First-principles data

When a (010)-oriented Ta2O5 surface (Pmmn) (6.5 Å slab) is calculated with DFT (PBEsol), the surface energy is 0.77 J/m².
When BaSrTi2O6 (Amm2) is calculated with HSE06 hybrid DFT, the theoretical band gap is 3.28 eV. In experiments on Ba0.5Sr0.5TiO3 (alloy, Pm-3m), the optical gap is 3.2 eV (film, spin-coated at 8000 rpm on Si, annealed at 850 C, Tauc plot from reflectance).
When a 2D slab of AlBN2 is calculated with WC, the highest zone-centre vibration of the computed cell is 1281 cm⁻¹.
We ran MACE-MPA-0 (machine-learned potential) on B substituting for N in TaN (P-62m) (1 in 18) and found that its substitution energy is 2.20 eV.
When L12 PdAu3 (Pm-3m) is calculated with PET-OMat-S (machine-learned potential), the bulk modulus is 143 GPa.
We ran DFT (PBE) on a (0001)-oriented ScHf3 surface (P63/mmc) (7.6 Å slab) and found that its surface energy is 1.74 J/m².
When the neutral V_Mo defect in MoB4 (Immm) (cell size N_atoms = 40) is calculated with DFT (PBEsol), the density of states within about 0.4 eV of the Fermi level is 0.169 states/eV per atom.
When In2PAs (Pmn21) is calculated with PET-OMat-S (machine-learned potential), the formation energy is -0.23 eV per atom.